Simulation summary

bare monoclinic HfO2(001), N atom (bonded to 3 Si) of intact adsorbed trisilylamine, coverage 0.95 per nm² by r²SCAN+rVV10 (remark: the surface is metastable, as it has a lower form; at best metastable, as a reacted form is lower; a bond of the surface opens) -> shortest bond length N-Si 1.70 Å, longest bond length N-Si 1.75 Å, height above the adsorbate-free surface's top heavy atom 2.5 Å
clean β-Si₃N₄(0001) slab, surface N atom (bonded to 2 Si, and to C of the adsorbate; 0.3 Å below the adsorbate-free surface's top heavy atom; one of 2 alike) beside intact adsorbed Mo(CO)6, coverage 0.67 per nm² by r²SCAN+rVV10 (remark: the surface is metastable, as it has a lower form; at best metastable, as a reacted form is lower) -> shortest bond length N-Si 1.75 Å, longest bond length N-Si 1.78 Å, bond length N-C (to the adsorbate) 1.35 Å